{"formula": "a-SiO₂ with OH coverage of 4.1 nm⁻²", "case": "C atom (in C4H12NSi; bonded to 2 H, N and C; one of 2 alike) of the adsorbed product of the step O-H* + SiH2(NEt2)2 → O-SiH2(NEt2)* + HNEt2, surface concentration Γ = 0.69 nm⁻²", "xc": "r²SCAN ΔSCF on r²SCAN+rVV10 geometries", "remark": "not checked against measurements; one small patch, and a learned potential made the glass; the surface is metastable, as it has a lower form; the product may have lower forms", "ΔE_B C 1s (ref. C bonded to 2 H, N and C in gaseous BDEAS) [eV]": -0.02}
{"formula": "a-HfO₂ with OH coverage of 6.7 nm⁻²", "case": "C atom (in C12H33HfN4; bonded to 3 H and N; one of 4 alike) of reacted Hf(NEtMe)4 (turned into C12H33HfN4 (with H from the slab, on O)), surface concentration Γ = 0.42 nm⁻²", "xc": "HSE06 ΔSCF on r²SCAN+rVV10 geometries", "remark": "not checked against measurements; one small patch, and a learned potential made the glass; other products may be lower", "core-level shift of C 1s, referenced to C bonded to 3 H and N in isolated Hf(NEtMe)4, mean of 4 such atoms [eV]": -1.19}
{"formula": "monoclinic ZrO₂(-111) hydroxylated to 4.5 bridged OH groups/nm²", "case": "C atom (bonded to 2 H, C and Ga; C-C 1.53 Å, C-Ga 1.98 Å; one of 2 alike) of intact adsorbed GaEt3, surface concentration Γ = 0.75 nm⁻²", "xc": "r²SCAN ΔSCF on r²SCAN+rVV10 geometries", "remark": "not checked against measurements; a bond of the surface opens", "ΔE_B(C 1s) vs. C bonded to 2 H, C and Ga in the free GaEt3 molecule [eV]": -1.48, "initial-state part of the C 1s binding-energy shift relative to C bonded to 2 H, C and Ga in gaseous triethylgallium [eV]": -0.62, "final-state (screening) part of the C 1s shift (relative to C bonded to 2 H, C and Ga in gaseous GaEt3) [eV]": -0.86}
{"formula": "bare Si(111), with adatoms and rest atoms (2×2)", "case": "C atom (bonded to H and 2 C) of intact adsorbed acetylacetone (enol), surface concentration Γ = 0.65 nm⁻²", "xc": "HSE06 ΔSCF on r²SCAN+rVV10 geometries", "remark": "not checked against measurements; the real surface's full reconstruction is left out; at best metastable, as a reacted form is lower", "C 1s binding energy shift relative to C bonded to H and 2 C in gas-phase acetylacetone [eV]": -1.22}